First-principles data

[rigid-ion Morse (force field)] strontium magnesium oxide SrMgO2 [Cmcm]: lowest ω_opt(Γ) (< 0 if imaginary) = -56.96 cm⁻¹
[DFT (r2SCAN)] ordered SrS0.25Se0.75 [Cmmm]: density = 4.270 g/cc, average nearest-neighbor distance = 3.094 Å, a = 8.801 Å, b = 12.44 Å, lattice parameter c = 4.399 Å, average nearest-neighbor distance at the 6-coordinate Sr site = 3.111 Å
[r2SCAN+D3(BJ)] vanadium molybdenum telluride V2MoTe6 [C2/m], +0.75% uniaxial strain along [100]: cell volume per atom = 25.1 Å³ per atom
[mBJ] GeBi2Te4 [R-3m]: directionally averaged hole effective mass (harmonic mean) = 0.186 m_e
[HSE06+D3] C5H9I4Hg2NO2 [P1]: computed minimum direct energy gap = 3.640 eV
[hybrid DFT (HSE06)] Sc4CSeS2 [P-1]: DOS within ~0.4 eV of EF = 0.253 states/eV per atom
[SevenNet-l3i5 (machine-learned potential)] ordered Cd0.25Mg0.75O [R-3m] (remark: without LO-TO splitting): maximum zone-center phonon frequency (no LO-TO splitting) = 602 cm⁻¹
[DFT (r2SCAN)] Ti5MoCo4 intermetallic [P4/mmm], +0.75% biaxial strain in the (001) plane: computed band gap = 0.00 eV